crystal  space group  case  theory  remark  surface energy [J/m^2]
orthorhombic CaCl2  Pnnm  (010) face, 13.0 Å film  r2SCAN+D3(BJ)  doubtful: it includes the strain energy of another functional's geometry  0.41